r2SCAN meta-GGA predicts that hafnium mononitride (#225) (under uniaxial tension along [111], all other stress components relaxed) (remark: past the first instability in r2SCAN) has a separation of the hafnium–nitrogen neighbours most extended by the load at 35% applied tensile strain of 2.498 Å, a separation of the hafnium–nitrogen neighbours most extended by the load at 37.5% applied tensile strain of 2.522 Å, a separation of the hafnium–nitrogen neighbours most extended by the load at 40% applied tensile strain of 2.547 Å, a separation of the hafnium–nitrogen neighbours most extended by the load at 42.5% applied tensile strain of 2.570 Å, a separation of the hafnium–nitrogen neighbours most extended by the load at 45% applied tensile strain of 2.594 Å and a separation of the hafnium–nitrogen neighbours most extended by the load at 47.5% applied tensile strain of 2.616 Å.